First-principles data

Calculations on orthorhombic TiF2Br2 (Cmmm) (+1% biaxial strain in the (010) plane) with DFT (LDA) yield a strain-induced change in total energy of 2.546 meV/atom and a mean in-plane stress σ∥ (positive = tensile) of 1.700 GPa.
Calculations on cubic Ni2AuSn (F-43m) with WC yield a minimum optical phonon frequency ω_min at the Γ point (imaginary modes negative) of 137.3 cm-1.
With hybrid DFT (HSE06), we obtain for Cd3HgS3Se (Pm) a computed band gap Eg of 1.12 eV.
Calculations on tetragonal Pb2TiRuO6 (P4/mmm) with LDA (VWN) yield a magnetization M of 0.00 μ_B/atom.
Calculations on cubic cesium lead tribromide (+1.5% shear strain between [110] and [001]) with CHGNet 0.3.0+D3(BJ) (machine-learned potential) yield a strain-induced change in total energy of 0.024 meV/atom and a shearing stress of 0.014 GPa.
Calculations on tetragonal TaSi4Ge5 (I-4m2) with GFN1-xTB (tight binding) yield a single-crystal elastic constant C33 of 124.4 GPa and a single-crystal elastic constant C44 of 12.71 GPa.
With DFT (PBEsol), we obtain for cubic NaBaCeAsO6 (F-43m) (remark: doubtful) a harmonic mean of the directional hole effective masses of 1.643 m0.
Calculations on monoclinic Cd2Sc2InGaO8 (C2/m) (-3% biaxial strain in the (010) plane, other dimensions held) with DFT (PBE) yield a computed band gap Eg of 1.98 eV.
Calculations on monoclinic InAu7O4 (C2/m) (+3% biaxial strain in the (100) plane, other dimensions held) with DFT (PBE) (remark: doubtful) yield a harmonic mean of the directional hole effective masses of 0.421 m0.
Calculations on AlB2-type tungsten diboride with DFT (LDA) yield a N(E) within ~0.4 eV of EF of 0.440 states/eV per atom.
With LDA (VWN)+SOC, we obtain for a 2D slab of tungsten disulphide (+3% biaxial strain in its plane) a computed band gap Eg of 1.23 eV.
With SevenNet-0 (machine-learned potential), we obtain for BiGaO3 (R-3c) (on the lattice of InGaO3) (remark: without LO-TO splitting) a highest phonon wavenumber at q = 0 (without LO–TO splitting) of 723 cm-1.
Calculations on rhombohedral GaLuO3 (R3c) with mBJ yield a CBM effective mass of 0.45 m0.
With DFT (PBEsol), we obtain for orthorhombic MnFe2Pd4Pt5 (Pmm2) (on the lattice of MnFe2Pd4Ni5) an average nearest-neighbour interatomic distance of 2.568 angstrom and an average nearest-neighbor distance at the 12-coordinate Pt site of 2.596 angstrom.
Calculations on hexagonal V3Ti2Ge3 (P63/mcm) with PET-OMat-S (machine-learned potential) yield a single-crystal elastic constant C44 of 46.28 GPa.
Calculations on orthorhombic InGaAsSb (Pmm2) (+2.4% uniaxial strain along [100]) with DFT (PBE) yield a longest Sb bond length in the first coordination shell of 2.833 angstrom and an average strain perpendicular to the loading direction of -0.576 %.